Computed values

Formula	Space group	Case	Theory	Remark	Result
amorphous Ga-Zn-O with Ga:Zn = 2:1	-	O atom (bonded to 2 Ga and 1 Zn; 2.95 Å from the defect) at an O vacancy holding one H (charge +1; as H on metal; the missing O was bonded to 3 Ga; nearest metals Ga at 1.8 Å, Ga at 1.9 Å, Ga at 2.9 Å, Ga at 3.5 Å and Zn at 3.5 Å)	r2SCAN meta-GGA	not checked against measurements; a learned potential made the glass; without the cell's charged background, about 0.2 eV higher per unit of positive charge; with the core hole its sign may differ	O 1s binding energy shift in the initial-state approximation, relative to the O mean in the pristine film 0.18 eV; initial-state O 1s core-level shift (CLS) from the same atom's binding energy in the pristine structure 0.16 eV
elemental ruthenium	P63/mmc	randomly distributed Sn_Ru substitutional defects, c = 3.1/100 per lattice site	DFT (PBEsol)	-	root-mean-square displacement of atoms from their ideal lattice positions 0.05 Å; ε₁,max over all cells, relative to the perfect crystal at equal volume, ±2 points 0.3 %
the aqueous cleavage of the Si-C bond of Si(OH)3-CH3 (a cluster model of a low-k organosilicate) by acid hydrolysis with H3O⁺	-	6 further explicit waters, etchant at 1 mol/L, dissociative path	PBE0-D3(BJ)/SMD//B3LYP-D4	this method missed its lab check; probably too high, as the hydronium must stay beside the bond	Gibbs free energy of the reactant complex relative to the separated reactants at 25 °C 15.5 kJ/mol; Gibbs energy of the first transition state relative to the separated reactants (Si-C breaks and H transfer, 25 °C) 166.0 kJ/mol; Gibbs energy of the first intermediate relative to the separated reactants (with the bond broken and nothing in its place, 25 °C) 137.5 kJ/mol; Gibbs free energy of the second transition state (H transfer) relative to the separated reactants at 25 °C 136.6 kJ/mol; G(INT2) − G(separated reactants) at 25 °C (bond cleaved, no new bond in its place) 123.2 kJ/mol; G_rel of the product complex (25 °C, reference: infinitely separated reactants) -59.5 kJ/mol
adsorbed Cu monomer at a type-B step (triangular microfacet) on Ti(0001)	-	-	r2SCAN+rVV10	this method missed its lab check on barriers	hop barrier on the terrace at the top of the step 0.098 eV; E_a for hopping along the step foot 0.318 eV; step-edge crossing barrier for a downward hop, referenced to the adatom at the upper edge 0.782 eV; additional step-edge barrier for hopping down, taken as descent saddle energy minus terrace saddle energy 0.627 eV; step-edge exchange barrier for downward transport, referenced to the adatom at the upper edge 0.267 eV; Ehrlich-Schwoebel (ES) barrier, exchange mechanism, as descent saddle minus terrace saddle 0.112 eV
elementary step hfac* + NH3* → H(hfac)* + NH2* over Ir(100)	-	Hhfac: hexafluoroacetylacetone (enol), hfac: hexafluoroacetylacetonate	rev-vdW-DF2	this method missed its lab check; a lower minimum lies just before the saddle	E_act vs. separately adsorbed reactants 0.90 eV
2H-aluminium nitride	-	Y(Al)–Y(Al) center, charge -1, spin 1/2, about Cs symmetry, nucleus: Al with 4 N at 1.86 to 1.94 Å, 3.08 Å from the atom with the most spin	r2SCAN on HSE06 geometries	-	Voronoi spin population of the atom 0.140 electrons
zinc-blende InP	F-43m	In on P's site, net spin 1 μB at charge -1 and 0 μB at charge -2	HISS	such values missed their lab check	emission linewidth at 0 K for hole capture by the -2 charge state 0.16 eV
amorphous In-Zn oxide (In:Zn = 1:1)	-	O atom (bonded to 3 In and 1 Zn; 3.37 Å from the defect) at an O vacancy holding one H (charge +1; as H on metal; the missing O was bonded to 2 In and 2 Zn; nearest metals Zn at 1.9 Å, In at 2.1 Å, Zn at 2.6 Å, In at 3.0 Å and In at 3.6 Å)	r2SCAN meta-GGA	not checked against measurements; a learned potential made the glass; without the cell's charged background, about 0.2 eV higher per unit of positive charge; with the core hole its sign may differ	O 1s binding energy shift in the initial-state approximation, relative to the O mean in the pristine film 0.13 eV; initial-state O 1s core-level shift (CLS) from the same atom's binding energy in the pristine structure -0.02 eV
α-cristobalite SiO2(101) surface with 4.9 single silanol groups per nm²	-	band of the O-H stretch of weakly hydrogen-bonded OH bonded to Si (one mode per cell) at the reacting site before the step O-SiMe3* + ZnEt2 → O-ZnEt* + SiMe3Et (earlier: SiMe3(NMe2) binds at O-H and loses NMe2 as HNMe2), simulation cell of 1.6 nm²	r2SCAN+rVV10	such values missed their lab check in r2SCAN+rVV10	harmonic vibrational frequency 3760 cm^-1; harmonic frequency with H replaced by D 2739 cm^-1
monoclinic hafnium(IV) oxide	-	Li(i)–Sr(Hf) center, charge 0, spin 1/2, about C1 symmetry, nucleus: O with 1 O at 2.11 Å and 4 Hf at 2.17 to 2.70 Å, with the most spin	HSE06 hybrid DFT	this charge is never the stable one	atomic p spin population ρ_p (PAW sphere) 0.462 electrons
hydrogenated amorphous silicon, with 10% H (modelled as H12Si108)	-	reaction Si-H + H2S → Si-SH + H2 of one molecule with one Si-H bond, at one 1.49 Å bond picked for a low transition state, with the attacked Si bonded to 1 H and 3 Si, and the leaving H to 1 Si	PBE0-D3(BJ) on r2SCAN+rVV10 geometries	a learned potential made the glass	calculated Γ-point band gap of the cell before the molecule is introduced 2.33 eV; calculated reactant-state energy gap of the cell at the Gamma point (molecule alongside) 2.33 eV; calculated Γ-point band gap of the cell at the transition state 1.88 eV; calculated E_g(Γ) of the product cell 2.29 eV
the reaction SiH3Cl* → SiH2Cl* + H* on Si-terminated tetragonal WSi2(112) precovered with 18.5 W per nm²	-	1.24 nm² cell	harmonic transition-state theory on optB88-vdW//rev-vdW-DF2	the same calculation in rev-vdW-DF2 missed its lab check on clean surfaces' barriers; an adsorbed state may be short-lived; the surface itself rearranges; the layer rearranges into a higher form than its reference, and a lower one may exist; the layer is metastable; only an estimate, as no saddle converged; may be too fast, as any rise to the separated fragments isn't counted; a reactant or product has no intact minimum	log10 k_b (s⁻¹ per site, unit coverages) at 300 °C 1.9
H at an interstitial site in amorphous In-Al-Zn oxide (In:Al:Zn = 3:1:2 at. ratio)	-	sample #5 (154 atoms), Fermi level at the CBM, relative to ½H2	HSE06 hybrid DFT	a learned potential made the glass; not checked against measurements	minimum formation energy among the sites for charge +1 -1.01 eV; formation energy E_f at the most favorable site for charge -1, with the -1 state restricted to the hydride 0.87 eV; formation energy of a hydroxyl with two nearby trapped electrons at the most stable site in charge state -1 0.24 eV
amorphous In-Ga-Zn-O (In:Ga:Zn = 2:3:1)	-	O atom (neighbours Ga at 1.98 Å (which has 5 O), Zn at 2.04 Å (4 O), In at 2.11 Å (5 O), Ga at 2.21 Å (5 O)), lower-energy rearrangement of defect-free quenched sample 7, with a broadening of 1 eV, photon energies calibrated to the peak measured for ZnO	LAK with a full core hole on r2SCAN geometries	not checked against measurements; a learned potential made the glass	maximum cross-section σ_max of the 1st of 3 O K-edge absorption peaks 1.03 Mb; σ_peak (O K-edge, 2nd of 3 peaks) 0.86 Mb; σ_abs at the 3rd of 3 O K-edge peaks 0.89 Mb
W diffusion along the coincidence interface between Cu (111) and the (0001) face of β-Si3N4	-	9:1 supercell match, relative rotation 0°, with the strain (-0.3% and -0.3%) applied to Si3N4	r2SCAN meta-GGA	this method missed its lab check; an idealized interface	segregation energy, E_seg, with respect to the most stable bulk site in Cu (negative for attraction) -0.59 eV
zincblende gallium monoarsenide	-	Si(As)–O(As) center, charge -1, spin 1/2, about C1 symmetry, nucleus: Ga with 4 As at 2.44 to 2.46 Å, 4.03 Å from the atom with the most spin	r2SCAN on HSE06 geometries	this charge is never the stable one; the isotropic part lacks core polarization; in a test radical the isotropic part was over 25% off the all-electron value	A_iso(⁶⁹Ga) 143 MHz; dipolar hyperfine coupling T(⁶⁹Ga) (A∥ = A_iso + 2T) 6.06 MHz